Calculated properties

## HfZrO4 (space group Pc), nearest-neighbor N(O)–W(Hf) pair, +3 charge state, polar o-phase, Hf and Zr ordered on alternate (001) planes, O site with O–Hf = 2.04–2.13 Å (×2) and O–Zr = 2.17 Å (×1)
r2SCAN results
remark: such values missed their lab check
O 1s binding energy shift relative to defect-free bulk in the initial-state approximation (single atom 1.6 Å from the defect centre): 3.18 eV
initial-state O 1s core-level binding energy shift relative to pristine bulk for an atom 2.2 Å from the defect center (3rd highest value among 3 inequivalent site types at that distance): 0.92 eV
initial-state O 1s core-level binding energy shift relative to the pristine crystal for an atom 2.2 Å from the defect center (2nd highest value among 3 inequivalent site types at that distance): 0.98 eV
initial-state O 1s core-level binding-energy shift relative to the perfect crystal (single atom 2.2 Å from the defect center, highest value among 3 inequivalent sites at that distance): 1.16 eV
O 1s binding energy shift relative to defect-free bulk in the initial-state approximation (single atom 2.6 Å from the defect centre): 1.35 eV
O 1s binding energy shift relative to defect-free bulk in the initial-state approximation (single atom 2.8 Å from the defect centre): 1.17 eV

## pristine cobalt (0001) substrate, Cl atom (bonded to 3 Co of the surface; one of 2 alike) of the adsorbed product of the step SiH2Cl* → SiH2* + Cl* (earlier: SiH2Cl2 dissociates at its bond to Cl), coverage 1.19 × 10¹⁴ cm⁻²
r2SCAN ΔSCF on r2SCAN+rVV10 geometries results
remark: not checked against measurements; the product may have lower forms
Cl 2p3/2 binding energy shift relative to Cl bonded to Si in gas-phase SiH2Cl2 (work function of the adsorbate-free surface added): -2.80 eV
Cl 2p3/2 BE shift, initial-state part (adsorbate-free surface WF added, reference: Cl bonded to Si in gas-phase SiH2Cl2): 0.58 eV
Cl 2p3/2 BE shift due to final-state effects, referenced to Cl bound to Si in SiH2Cl2 vapor (WF of the adsorbate-free surface added to the BE): -3.38 eV

## bare Al(111), band of the symmetric Si-C stretch of CH3 bonded to Si (one mode per cell) at the reacting site after the step SiMe3* → SiMe2* + Me* (earlier: SiMe3(NMe2) dissociates at its bond to NMe2), 1.1 nm² cell
PBEsol results
remark: the product may have lower forms
⟨d⟩ of the stretching bonds: 1.921 angstrom

## monoclinic ZrO2 (space group P21/c), nearest-neighbor Al(Zr)–N(O) pair, charge +1, spin 1/2, on the O site with 3 Zr at a mean 2.09 Å, about C1 symmetry, nucleus: Zr with 6 O at 2.03 to 2.30 Å and 1 N at 2.24 Å, 2.24 Å from the atom with the most spin
r2SCAN on HSE06 geometries results
remark: this charge is never the stable one; the isotropic part lacks core polarization; in a test radical the isotropic part was over 25% off the all-electron value
⁹¹Zr anisotropic hyperfine coupling constant b (A∥ = a + 2b): 0.63 MHz

## TiSi (space group Pnma), rearranged defect that replaces one Ti with B
PBEsol + defect scattering theory results
remark: not checked against measurements; only the initial slope, as a whole at.% may add far less; less reliable, as a host atom has left its site
average residual resistivity per at.% over crystal directions, dilute limit: 69.1 μΩ cm per at.%

## gaseous CoH(iPr-amd)⁺, quintet, cation of: (N,N'-diisopropylacetamidinato)hydridocobalt
ωB97X-D3(BJ) results
remark: a ground state's spin is unsure
zero-point vibrational energy (ZPVE): 6.831 eV

## W thermal ALD on W(110) with WO2Cl2 as the precursor and HCOOH as the co-reactant, doses: 10 Pa for 2 s then 100 Pa for 10 s, with 5 s purges
a mean-field microkinetic model on optB88-vdW//rev-vdW-DF2 (worse than guessing on published processes) results
remark: this model missed its lab check; saturation is unsure, as dense layers rebuild the surface; no growth of W, with solid W17O47 favoured; that may be false, as this functional puts deposition too far uphill
net growth per cycle of tungsten at a deposition temperature of 200 °C: 0.00 atoms/nm²
net growth per cycle of tungsten at a deposition temperature of 300 °C: 0.00 atoms/nm²
net growth per cycle of tungsten at a deposition temperature of 400 °C: 0.00 atoms/nm²

## pristine (111) facet of Ir, ordered monolayer of the phosphonic acid C12H27O3P (R-PO(OH)2 → RPO3* + H2, R = dodecyl), molecules packed at 4.49 per nm², 2 to a cell
rev-vdW-DF2 results
remark: not checked against measurements; a thicker slab probably binds a little more strongly
average reaction energy per adsorbate (uncoated surface and gas as reference, negative = favourable): -1.85 eV
SAM formation energy per area vs the unfunctionalized surface and gas-phase precursor (favorable when negative): -8.3 eV/nm²

## In-Ga-O in the amorphous phase (In:Ga at. ratio 3:1), In atom (with a share of the trapped electrons; neighbours O at 2.04, 2.23, 2.25, 2.37 and 2.39 Å; nearest metal In at 2.87 Å; 1.96 Å from the defect) at an O vacancy (charge 0; the missing O was bonded to 3 In and 1 Ga; nearest metals In at 1.8 Å, In at 2.0 Å, Ga at 2.1 Å, In at 2.7 Å and Ga at 3.7 Å)
LAK ΔSCF on r2SCAN geometries results
remark: not checked against measurements; a learned potential made the glass; it may ionize in a larger cell
ΔBE(In 3d) relative to the In mean in the defect-free film: -0.72 eV

## Ta-site Al at the (10-12) twin boundary in TaN (WC structure type), areal solute density 1/0.69 nm⁻²
r2SCAN results
remark: not checked against measurements
ΔW_sep per solute atom (Rice-Wang), as-cleaved solute site, negative for embrittlement: -0.45 eV
work of separation with solute minus that without, per area (solute not moved to another surface site after cleavage): -0.10 J/m²
free-surface segregation energy ΔE_seg^FS in TaN, relative to the solute on a substitutional bulk site, with the solute where cleavage leaves it (negative = segregation favored): -1.87 eV

## F-bearing amorphous Al2O3, rearranged, recoil ejection of AlF from the surface, 20.1 eV recoil along the outward surface normal applied to AlF as a unit, bridging ligands included, 3 Al-O and 1 F-Al surface bonds, Al 2.74 Å beneath the topmost atom, 1.11 nm² supercell, T = 0 K, single MD trajectory, fragment taken as the kicked atoms with any ligands carried along, less any that detached
r2SCAN molecular dynamics results
remark: a learned potential made the glass
restoring (binding) force on the ejecting fragment at 57.46 fs: 2.15 eV/Å
restoring (binding) force on the ejecting fragment at 72.03 fs: 4.56 eV/Å
restoring (binding) force on the ejecting fragment at 97.56 fs: 0.86 eV/Å
restoring (binding) force on the ejecting fragment at 132.38 fs: 2.52 eV/Å

## (101)-oriented alpha-cristobalite SiO2 with 4.9 Q3 Si-OH surface sites per nm², band of the Si-O stretch of O bonded to Si and Zn (one mode per cell) at the reacting site after the step O-SiMe3* + ZnEt2 → O-ZnEt* + SiMe3Et (earlier: SiMe3(NMe2) binds at O-H and loses NMe2 as HNMe2), cell area 1.6 nm²
rev-vdW-DF2 results
remark: the product may have lower forms
⟨d⟩ of the stretching bonds: 1.595 angstrom

## zinc-blende CdTe (space group F-43m), F(i) center, ground-state configuration along the migration path
r2SCAN results
remark: not checked against measurements
triply degenerate eigenvalue of the elastic dipole tensor (q = -1, EF = Ev, > 0 for dilatation of the crystal): -0.5 eV

## amorphous In-Zn oxide (In:Zn = 1:2), O atom (bonded to 1 In and 3 Zn; 2.67 Å from the defect) at an O vacancy holding one H (charge -1; as H on metal; the missing O was bonded to 2 In and 2 Zn; nearest metals In at 1.9 Å, Zn at 2.1 Å, Zn at 2.1 Å, In at 2.2 Å and Zn at 3.5 Å)
r2SCAN results
remark: such values missed their lab check; a learned potential made the glass; it may ionize in a larger cell; metals trap two of the electrons, and in HSE06 such forms are almost never as stable as charge +1
¹⁷O quadrupolar coupling constant C_Q: -4.23 MHz
quadrupolar asymmetry parameter ηQ: 0.45

## In-Ga-Zn oxide (amorphous, 10:1:1 metal atomic ratio), Zn atom (bonded to 4 O; 3.42 Å from the defect) at interstitial H (charge -1; as a hydroxyl; nearest metals Ga at 2.4 Å, In at 2.6 Å, In at 2.7 Å, In at 2.7 Å and In at 3.2 Å)
r2SCAN results
remark: such values missed their lab check; a learned potential made the glass; metals trap two of the electrons, and in HSE06 such forms are almost never as stable as charge +1; includes a lasting rearrangement of the glass
⁶⁷Zn quadrupolar coupling constant C_Q: 39.3 MHz
quadrupolar asymmetry parameter ηQ: 0.10

## a-InGaZnO4 with OH coverage of 6.9 nm⁻², Cl atom (in AlCl; bonded to Al; accepting an H bond from O) of the adsorbed product of the step O-H* + O-AlCl2* → (O)2AlCl* + HCl (earlier: AlCl3 monomer binds at O-H and loses Cl as HCl), coverage 0.86 × 10¹⁴ cm⁻²
r2SCAN ΔSCF on r2SCAN+rVV10 geometries results
remark: not checked against measurements; one small patch, and a learned potential made the glass; the surface is metastable, as it has a lower form; the product may have lower forms
chemical shift ΔEb of the chlorine 2p3/2 binding energy relative to chlorine bonded to aluminum in AlCl3 vapour: -3.05 eV
initial-state contribution to the Cl 2p3/2 core-level shift relative to Cl bonded to Al in gas-phase AlCl3: -1.88 eV
final-state term of ΔBE(Cl 2p3/2) vs. gas-phase AlCl3 (reference Cl bonded to Al): -1.17 eV

## amorphous Ga2O3, O atom (bonded to 3 Ga at 1.82 to 2.00 Å), defect-free, quenched sample 6
r2SCAN results
remark: such values missed their lab check; a learned potential made the glass
¹⁷O quadrupolar coupling constant C_Q: 5.70 MHz
quadrupolar asymmetry parameter ηQ: 0.38

## In-Zn-O in the amorphous phase (In:Zn at. ratio 1:5), Zn atom (bonded to 5 O at 1.96 to 2.23 Å), non-defective cell, melt-quench realization 6
r2SCAN results
remark: such values missed their lab check; a learned potential made the glass; the sign means little, as η is near 1
⁶⁷Zn quadrupolar coupling constant C_Q: -19.8 MHz
quadrupolar asymmetry parameter ηQ: 0.94

## aqueous cleavage of the Ge-Si bond of GeH-Si at a corner of a ten-atom cage cut from silicon and capped with H, as on a (111) face, with Si elsewhere (a cluster model of SiGe) by OH⁻, 3 more waters included explicitly, 1 mol dm⁻³ etchant, proceeds directly with no adduct
r2SCAN-D4/SMD//B3LYP-D4 results
remark: this method missed its lab check; ωB97M-V's barriers for Ge and SiGe are far above those from measured etch rates
decadic logarithm of the Eyring–Polanyi rate per bond in s⁻¹ at 25 °C with etchant at 1 mol dm⁻³: -8.1

## interstitial O in amorphous In-Ga-Zn oxide (In:Ga:Zn = 4:1:1), at a site where it rests at charge 0 as a peroxide ion, with O bonded to Ga at 1.94 Å, Zn at 2.11 Å, In at 2.47 Å, and O bonded to In at 2.25 Å, In at 2.29 Å, Fermi level at the conduction band minimum, against ½O2
DD-PBE0 results
remark: a learned potential made the glass; not checked against measurements, and a related check on crystals missed; a single hole may be bound too weakly; one site in one model
formation energy of the defect in the -1 charge state: -0.12 eV

## interstitial H near the interface of orthorhombic Hf0.5Zr0.5O2(100) on amorphous Al2O3, 0.9 Å into the orthorhombic Hf0.5Zr0.5O2 from interface 2, bonded to 1 O at charge +1, bonded to 1 Al + 1 Hf + 1 Zr at charge -1
r2SCAN results
remark: one site in one model; shallow levels aren't counted
favoured charge state with the Fermi level at the valence band edge of orthorhombic Hf0.5Zr0.5O2: 1 e
preferred charge state with EF at the bottom of the conduction band of orthorhombic Hf0.5Zr0.5O2: -1 e

## bare WC(0001), ending in W, ordered monolayer of the thiol C8H18S (R-SH → RS* + ½ H2, R = octyl), molecules packed at 5.47 per nm², 2 to a cell
rev-vdW-DF2 results
remark: this kind of calculation missed its lab check; such changes were mostly too negative
overlayer-induced change in work function ΔW: -2.39 eV

## MgZn3Se4 (space group P-43m), Cr(Zn) center, atomically ordered alloy
r2SCAN with HSE06 band edges results
remark: a charge may not be stable; this method missed its lab check
max. stable charge state q: 2 e

## the reaction SiCl4* → SiCl3* + Cl* on Si-terminated C54-TiSi2(111) precovered with 3.7 CH3CH(CH3)O per nm², 1.36 nm² cell
harmonic transition-state theory on rev-vdW-DF2 results
remark: this method missed its lab check on clean surfaces' barriers; the surface itself rearranges; the barrier may be too low, as DFT didn't follow the whole path; may be too fast, as any rise to the separated fragments isn't counted
log10 of the forward rate coefficient in s⁻¹ at 200 °C: 4.4
log10 of the forward rate coefficient in s⁻¹ at 300 °C: 6.0
log10 of the forward rate coefficient in s⁻¹ at 400 °C: 7.1
log10 of the probability of reaction per impinging gas molecule at 300 °C, provided the layer does not block it: -5.7